First-principles data

When the reaction CCHCH(C)O* → CCHCHO* + C* on Ru(0001) is calculated with harmonic transition-state theory on r2SCAN+rVV10//rev-vdW-DF2 (remark: the same calculation in rev-vdW-DF2 missed its lab check on barriers), the log10 of the forward rate constant in s⁻¹ at 200 °C is 6.3, the log10 of the forward rate constant in s⁻¹ at 300 °C is 7.6, the log10 of the forward rate constant in s⁻¹ at 400 °C is 8.5 and the log10(k_rev/s⁻¹) at 300 °C, per site at unit coverages is -0.6. We ran transition-state theory on RPBE with r2SCAN+rVV10's prefactor on a single Cu adatom at a close-packed step on Cu(100) with Zn in every other edge site (remark: the same calculation in r2SCAN+rVV10 missed its lab check on barriers; the added element's arrangement is assumed) and found that its per-path rate constant for hopping along the foot of the step at 25 °C is 1.2e+07 s⁻¹, its per-path rate constant for hopping along the foot of the step at 100 °C is 1.5e+08 s⁻¹, its per-path rate constant for hopping along the foot of the step at 250 °C is 2.8e+09 s⁻¹ and its per-path rate constant for hopping along the foot of the step at 400 °C is 1.4e+10 s⁻¹. We ran r2SCAN-D4/SMD//B3LYP-D4 on HF attack with Si–N bond breaking at the Si(NH2)2-NH site of a Si(NH2)2NH(SiH2NH)3 ring cluster representing silicon nitride in aqueous medium (extra explicit waters: 3, etchant: 1 M, mechanism: associative) (remark: this method missed its lab check; probably overstates the barrier, as another protonated group would leave first; ωB97M-V's Si-N barriers are far below those from measured etch rates) and found that its activation free energy at 25 °C (largest rise from the reactants or any earlier minimum) is 52.8 kJ/mol and its per-bond log10 TST rate (rate in s⁻¹) for 1 M etchant at T = 25 °C is 3.5. When SiBr3CH3/t-WSi2(112) (Si-terminated) is calculated with rev-vdW-DF2, the ΔZPVE on adsorption is 0.02 eV, the q_ads (Bader) is -0.02 e, the work function change upon adsorption at one adsorbate per 1.24 nm² is -0.67 eV and the ω_max of the adsorbate (harmonic) is 3043 cm-1. When Al on Ga's site next to Sn on Ga's site in InGaZnO4 (P2/m) (Ga and Zn ordered in rows, charge +1, atom: O with 1 Al at 1.83 Å, 1 Sn at 1.99 Å and 1 Zn at 2.03 Å, 1.8 Å from the defect) is calculated with PBEsol ΔSCF on r2SCAN geometries (remark: such values missed their lab check), the O 1s BE shift referenced to the same crystallographic site in the pristine host is 0.65 eV and the O 1s binding energy minus its site-averaged value in the defect-free lattice is 0.92 eV. We ran r2SCAN ΔSCF on r2SCAN+rVV10 geometries on a Cl atom (bonded to Mo; one of 2 alike) of intact adsorbed MoOCl4 on Al2O3(0001) (α phase, clean surface) (surface concentration Γ = 0.73 nm⁻²) (remark: not checked against measurements; partly dissociated, with a bond stretched by over 18%; a bond of the surface opens; less sure, as electrons probably drifted into a level that the hole pulls down; a charge-transfer final state, so the main line may lie higher) and found that its Cl 2p3/2 binding energy minus that of Cl bonded to Mo in gaseous MoOCl4 is -1.62 eV and its core-hole screening part of the Cl 2p3/2 CLS relative to Cl bonded to Mo in an isolated MoOCl4 molecule is -1.22 eV. When the reaction MoO2Cl2 → MoO2Cl* + Cl* at a full inhibitor layer of C6H6 (bound by C6H6 → C6H5* + ½ H2; 2.6 per nm²), less one molecule per cell, on Mo(110) (clean surface) (in-plane cell area 1.54 nm², pressure of the gas 10 Pa) is calculated with transition-state theory on r2SCAN+rVV10 (remark: not checked against measurements; the product can fall back, so it assumes a further step that takes 1 s; with estimated vibrations), the lg(r_net / s⁻¹) per site, competing pathways excluded, T = 250 °C is -1.5, the lg(r_net / s⁻¹) per site, competing pathways excluded, T = 400 °C is -1.2 and the lg(r_net / s⁻¹) per site, competing pathways excluded, T = 550 °C is -1.0. When the initial uptake of bis(acetylacetonato)dicarbonylruthenium with no inhibitor on bare Ru(0001) versus amorphous SiO2 with 4.1 OH per nm² (precursor at 10 Pa) is calculated with transition-state theory on rev-vdW-DF2//r2SCAN+rVV10 (no better than guessing on published processes) (remark: this method missed its lab check on sticking probabilities; first steps on ideal surfaces, not a film's selectivity; one patch of a glass that a learned potential made; the limits are for a further step that takes 1 s or no time; the slab has a lower form; this approach missed its lab check on selectivity; uptake on Ru(0001) may be too high; uptake on SiO2 is rough), the lower bound on the uptake rate on Ru(0001) relative to that on SiO2 at 150 °C, as log10 is 6.8 and the orders of magnitude by which uptake on Ru(0001) is faster than on SiO2 at 150 °C, upper limit is 12.8. We ran rev-vdW-DF2 with spin-orbit coupling on 2L PtSe2 with antiparallel AbC-AcB stacking order (biaxial strain of -4%, stacking sequence read from the bottom up, capital letters denote anions) (remark: not checked against measurements) and found that its VB maximum position w.r.t. the vacuum above the slab (at 0.23 of the Γ→K segment) is -5.145 eV, its contribution of layer 1 from the bottom to the valence band maximum is 58 %, its contribution of layer 2 from the bottom to the valence band maximum is 42 %, its conduction band edge Ec at 0.73 of the Γ–K distance from the zone center, relative to the vacuum level on the upper side is -4.704 eV, its proportion of the conduction-band-edge state localised in layer 1 from the bottom is 36 % and its proportion of the conduction-band-edge state localised in layer 2 from the bottom is 64 %. When the reaction Si-CH3 + HCl → Si-Cl + CH4 of one molecule with one Si-CH3 bond in Si22C22O33H66 supercell representing low-k OSG (SiCOH) with one terminal methyl per Si (representative scissile bond of 1.84 Å, attacked Si center bearing 3 O and 1 C, departing C bearing 3 H and 1 Si, angled 109°, 112° and 112° from that bond) is calculated with r2SCAN+rVV10 (remark: the glass is a bond-switching model), the zero-point energy correction to the pre-reaction complex energy (relative to the free gas and the empty glass) is 0.05 eV, the ZPE of the transition state minus that of the free gas and the empty glass is 0.06 eV and the ZPE-corrected minus uncorrected reaction energy (relative to the free gas and the empty glass, by-product released to the gas phase) is 0.08 eV. When the (112) slab of tetragonal MoSi2 with one Mg atom substituted at the Mo site 3.1 Å below its Si-terminated surface is calculated with BEEF-vdW on rescaled rev-vdW-DF2 geometries (remark: the same calculation in rev-vdW-DF2 missed its lab check on pure metals; a host atom moved far off its site), the substitutional energy of Mg at the Mo site (μ_Mg and μ_Mo from the pure solids) is 2.67 eV and the E_segr from a like site at 5.0 Å depth to this site (negative if exothermic) is -0.35 eV. When rutile TiO2 codoped with 1 Al_Ti and 1 Ta_Ti per 8 f.u. (lowest-energy configuration found, (101) film coherently strained to RuO2, space group P1, ideal rutile axes) is calculated with r2SCAN+rVV10 (remark: not checked against measurements; for one orientation of the dopants), the a-axis length is 4.604 Å, the unit-cell dimension b is 4.466 Å, the cell length c is 2.967 Å, the formula-unit volume is 30.50 Å^3 and the maximum lattice angle deviation from 90° is 0.8 °. We ran HISS on self-trapped holes (a peroxide at charge +2) in amorphous In-Ga-Zn oxide (In:Ga:Zn = 10:1:1) (on atoms within a few Å of an O site at the top of the valence band, originally bonded to Zn at 1.99 Å, In at 2.00 Å, In at 2.05 Å, Fermi level at the conduction band minimum, against the perfect film) (remark: a learned potential made the glass; not checked against measurements, and a related check on crystals missed; one site in one model; includes a lasting rearrangement of the glass) and found that its charged-state formation energy (q = +2) is 3.38 eV. We ran B2GP-PLYP-D3(BJ)//ωB97X-D3(BJ) on the unimolecular gas-phase decomposition of MoCl5(NH2) to MoCl5 + NH2 (remark: not checked against measurements) and found that its D_0 is 1.74 eV. We ran r²SCAN on CsK2 (P63/mmc) (r2SCAN structure) and found that its resistivity–mean free path product for transport along a, constant-λ approximation is 38.1 ×10⁻¹⁶ Ω m², its ρλ along the c axis at constant λ is 34.8 ×10⁻¹⁶ Ω m² and its ρλ (constant λ, from direction-averaged σ) is 36.9 ×10⁻¹⁶ Ω m². We ran DD-r2SCAN on Sc on In's site in bixbyite In2O3 (Ia-3) (on the In site with 6 O neighbours at a mean 2.19 Å, net spin 1 μB at charge +1 and 0 μB at charge 0) (remark: from an extrapolated curve; such barriers missed their lab check, and real ones can be far lower) and found that its Marcus electron-capture barrier, q = +1 is 0.70 eV. When a Zn atom (neighbours O at 1.96, 1.98, 2.00 and 2.14 Å; H at 1.72 Å; nearest metal In at 3.06 Å; 1.72 Å from the defect) at interstitial H (charge 0; as H on metal; nearest metals Zn at 1.7 Å, Zn at 1.9 Å, Zn at 2.5 Å, Zn at 3.1 Å and Zn at 3.1 Å) in a-In-Zn-O (cation ratio In:Zn = 1:1) is calculated with r²SCAN (remark: a learned potential made the glass; the structure isn't a minimum in HSE06; the isotropic part lacks core polarization; this form is never the stable one in HSE06), the zinc-67 isotropic hyperfine constant is -35.7 MHz, the smallest-magnitude principal value of the ⁶⁷Zn hyperfine tensor is -18.6 MHz, the principal ⁶⁷Zn hyperfine coupling constant of intermediate magnitude is -37.8 MHz and the largest-magnitude principal value of the ⁶⁷Zn hyperfine tensor is -50.7 MHz. We ran r2SCAN + SOC on Ca1 Mg1 Pd1 (Pnma, orthorhombic) (after r2SCAN structural relaxation, unit cell with b < a < c) and found that its resistivity–mean free path product for transport along a, constant-λ approximation is 16.8 ×10⁻¹⁶ Ω m², its ρ₀λ product along b (constant mean free path approximation) is 14.7 ×10⁻¹⁶ Ω m², its ρλ along the c axis at constant λ is 18.7 ×10⁻¹⁶ Ω m² and its ρλ (constant λ, from direction-averaged σ) is 16.6 ×10⁻¹⁶ Ω m². We ran ωB97M-V//ωB97X-D3(BJ) on I⁺ formation from BiI⁺ by Bi loss in the gas phase (remark: not checked against measurements) and found that its dissociation energy D_0 is 4.55 eV. We ran PBE0-D3(BJ)//ωB97X-D3(BJ) on the unimolecular gas-phase decomposition of InCl3(PH3) to InCl3 + PH3 (remark: not checked against measurements) and found that its D_0 is 0.74 eV. We ran transition-state theory on rev-vdW-DF2//r2SCAN+rVV10 on HfCl4 adsorbed on a full inhibitor layer of methanethiol (bound by MeSH → CH3S* + ½ H2; 8.1 per nm²), less one molecule per cell, on bare W(110) (1.48 nm² cell, gas at 10 Pa) (remark: not checked against measurements; the reference layer relaxed to a lower form; with estimated vibrations) and found that its log10(θ) at adsorption-desorption equilibrium for the intact molecule, 250 °C, reactions ignored is -10.0. When the gas-phase DI process e⁻ + Ga(SiH3)2 → 2e⁻ + Ga(SiH3)⁺ + SiH3 is calculated with ωB97M-V//ωB97X-D3(BJ) (remark: not checked against measurements), the 0 K thermochemical threshold energy is 8.82 eV. We ran r2SCAN+rVV10 on HfO2:Sn (6.25 cat%) in the monoclinic P21/c phase (epitaxial constraint: polar phase (001), biaxial strain -2%, orientation of lowest energy for this phase, 1 SQS, Hf30Sn2O64) and found that its theoretical density is 10.307 g/cm³ and its effective polar phonon frequency is 362 cm-1. We ran r2SCAN+rVV10 on wurtzite GaN with Mg on 25% of the cation sites and Zr on 25% of the cation sites (stress-free, one quasi-random Ga24Mg12Zr12N48 cell) (remark: not checked against measurements) and found that its vL along c at constant D is 6.64 km s⁻¹. We ran B2GP-PLYP-D3(BJ)//ωB97X-D3(BJ) on the gas-phase dissociation AlMe2(NH2) → AlMe(NH2) + CH3 (remark: not checked against measurements) and found that its D_0 is 3.50 eV. We ran r2SCAN+rVV10 on a surface Al atom (bonded to 6 Ru and 4 Al, and to Al of the adsorbate; 0.1 Å below the adsorbate-free surface's top heavy atom) beside intact adsorbed Al(NMe2)3 on bare RuAl(110) (coverage 1.00 per nm²) and found that its distance from Al to its nearest bonded Ru neighbour is 2.50 Å, its maximum bond distance r_max(Al–Ru) is 2.62 Å, its minimum Al–Al bond length is 2.83 Å, its largest bond length d(Al–Al) is 2.97 Å and its bond distance r(Al–Al) to the adsorbate is 2.73 Å. When an O atom (bonded to 3 In and 1 Zn; 2.75 Å from the defect) at an O vacancy holding one H (charge -1; as H on metal; the missing O was bonded to 3 In and 1 Zn; nearest metals In at 1.7 Å, Zn at 2.1 Å, In at 2.5 Å, In at 2.6 Å and In at 3.4 Å) in In-Ga-Zn oxide (amorphous, 5:1:3 metal atomic ratio) is calculated with r²SCAN (remark: not checked against measurements; a learned potential made the glass; it may ionize in a larger cell; metals trap two of the electrons, and in HSE06 such forms are almost never as stable as charge +1; without the cell's charged background, about 0.2 eV higher per unit of positive charge; with the core hole its sign may differ), the O 1s binding energy shift without final-state effects, relative to the O average in the defect-free film is -0.17 eV and the defect-induced initial-state shift in the O 1s binding energy of the same atom is -0.22 eV. When gaseous [Y(SiMe3)3]2 is calculated with PBE0-D3(BJ), the minimum Y-Si distance from the central atom to a ligand is 2.910 Å, the longest Y–Si distance from central atom to ligand is 3.131 Å, the IAO charge on the central Y is 0.68 e, the q(Y) of the central atom from Bader analysis is 1.69 e and the interatomic distance between the two central atoms is 3.026 Å. We ran r2SCAN on HSE06 geometries on a nearest-neighbor V_N–H_i pair in hexagonal boron nitride (at the experimental lattice constants, +1 charge state, spin-1/2, near-Cs symmetry) (remark: this charge is never the stable one) and found that its net unpaired spin on all boron atoms combined is 0.74 electrons, its net unpaired spin on all hydrogen atoms combined is 0.12 electrons and its net unpaired spin on all nitrogen atoms combined is 0.14 electrons. When a Zn atom (bonded to 4 O at 1.97 to 2.05 Å) (the lower in coupling of 2 such) in amorphous In-Ga-Zn oxide (In:Ga:Zn = 5:1:6) (defect-free, quenched sample 1) is calculated with r²SCAN (remark: such values missed their lab check; a learned potential made the glass), the QCC C_Q for Zn-67 is -18.3 MHz and the electric field gradient asymmetry parameter is 0.74. When the aqueous cleavage of the Si-O bond of SiF2-O in the ring SiF2O(SiH2O)4 (a cluster model of SiO2) by F⁻ (extra explicit waters: 3, etchant: 1 M, mechanism: associative) is calculated with LC-ωPBE-D3(BJ)/SMD//B3LYP-D4 (remark: this method missed its lab check), the activation free energy at 25 °C (largest rise from the reactants or any earlier minimum) is 42.0 kJ/mol and the per-bond log10 TST rate (rate in s⁻¹) for 1 M etchant at T = 25 °C is 5.4. When the gas-phase dissociation ZrF4(CO)⁺ (in loosely held pieces) → ZrF4 + CO⁺ is calculated with ωB97M-V//ωB97X-D3(BJ) (remark: not checked against measurements; DFT may falsely share the charge between the ion's pieces), the dissociation energy D_0 is 2.23 eV.